{"compound": "RbLiZnS2", "space_group": "I-4m2", "method": "SCAN0", "computed electronic band gap [eV]": 4.73}